Simulation summary

Formula & Space group & System & Method & Remark & Result \\
\hline
Au$_2$Pd$_5$Sb & I4/mmm & (100) surface, thickness t = 8.2 Å & r²SCAN & doubtful & near-Fermi-level density of states (DOS, window half-width ≈ 0.2 eV) 0.536 states/eV per atom \\
CrRh & P4/mmm & (110) surface, 11.1 Å film & r2SCAN+SOC & - & near-Fermi-level density of states (DOS, window half-width ≈ 0.2 eV) 1.035 states/eV per atom; max. atomic spin moment m$_s$ 3.731 μB; max. abs. orbital moment on a single atom 0.062 μB \\
V4Ru4Ni5 & I4/m & (100) surface, 13.8 Å film & LDA & - & work function 4.06 eV \\
AlAu$_2$Zr & Fm$\bar{3}$m & - & PBEsol & - & near-Fermi-level density of states (DOS, window half-width ≈ 0.4 eV) 0.359 states/eV per atom \\
HfSeH2 & R-3m & neutral Li interstitial, 32-atom cell, from the pure elements & r2SCAN+rVV10 & - & formation energy -1.31 eV \\
Nb$_4$TiC$_4$ & I4/m & - & MACE-MPA-0 (machine-learned potential) & - & ΔH$_f$ -0.67 eV per atom \\
Y3Fe8Ni & R-3m & neutral Fe vacancy (7-fold site), 36-atom cell & PBEsol & - & average nearest-neighbor outward relaxation at the defect site 0.037 Å; largest displacement of a host atom 0.166 Å \\
CuNiRu$_2$ & P2/m & Fe at the Ni position, 1/8 substitution & r²SCAN & - & near-Fermi-level density of states (DOS, window half-width ≈ 0.4 eV) 1.151 states/eV per atom; spin polarization near the Fermi level 2.66 %; total spin magnetic moment of the cell 6.952 μB; max. atomic spin moment m$_s$ 3.142 μB \\
ScYO$_2$ & R$\bar{3}$m & neutral Y antisite on the Sc site, 28 atoms per supercell, pure elements as reference & MS-B86bl & doubtful: it includes the strain energy of another functional's geometry & formation energy 0.20 eV \\
Ga$_5$As$_2$Sb$_3$ & I$\bar{4}$m2 & - & HSE06 & - & unit-cell parameter a 4.220 Å; unit-cell edge length c 29.70 Å; density ρ 5.423 g/cm3; nearest-neighbor distance averaged over all atoms 2.569 Å; minimum interatomic distance 2.510 Å \\
La$_4$SrSe$_5$ & I4/mmm & - & PBEsol & - & ΔH$_f$ -2.03 eV per atom \\
IrSr$_2$ & Fm$\bar{3}$m & (110) surface, thickness t = 10.1 Å & PBEsol & - & E$_{surf}$ 0.70 J m⁻² \\